First-principles data

At the B2GP-PLYP-D3(BJ)//ωB97X-D3(BJ) level, the gas-phase EI fragmentation pathway SiClBrI + e⁻ → SiClI + Br⁺ + 2e⁻ (remark: not checked against measurements) shows a thermochemical threshold energy at 0 K of 13.92 eV.
At the PBE0-D3(BJ)//ωB97X-D3(BJ) level, electron-impact dissociative attachment of GaF2I gas forming GaFI and F⁻ (remark: not checked against measurements) shows a thermochemical threshold energy at 0 K of 1.68 eV.
At the PBE0-D3(BJ)//ωB97X-D3(BJ) level, the gas-phase dissociative electron attachment e⁻ + NiCp(OH) → NiCp⁻ + OH (remark: not checked against measurements; a ground state's spin is unsure) shows a thermochemical threshold energy at 0 K of 3.27 eV.
According to B2GP-PLYP-D3(BJ)//ωB97X-D3(BJ), the gas-phase electron-impact dissociative ionization AuI + e⁻ → Au⁺ + I + 2e⁻ (remark: not checked against measurements; includes a large, rough spin-orbit shift) has a thermochemical threshold energy at 0 K of 11.55 eV.
At the PBE0-D3(BJ)//ωB97X-D3(BJ) level, electron-impact dissociative attachment of MoH(CO)5 gas forming Mo(CO)5 and H⁻ (remark: not checked against measurements) shows a thermochemical threshold energy at 0 K of 0.91 eV.
According to r2SCAN-D4//ωB97X-D3(BJ), the reaction POBr2(g) + e⁻ → POBr⁺(g) + Br(g) + 2e⁻ (remark: not checked against measurements) has a thermochemical threshold energy at 0 K of 11.88 eV.
At the r2SCAN-D4//ωB97X-D3(BJ) level, the gas-phase dissociative electron attachment e⁻ + CoCp(CO)(PH3) → CoCp(PH3)⁻ + CO (remark: not checked against measurements; the double hybrid and the other functionals disagree) shows a thermochemical threshold energy at 0 K of 1.63 eV.
According to PBE0-D3(BJ)//ωB97X-D3(BJ), the gas-phase dissociative ionization e⁻ + Mo(NtBu)2Me2 → Mo(NtBu)2Me⁺ + CH3 + 2 e⁻ (remark: not checked against measurements) has a thermochemical threshold energy at 0 K of 9.34 eV.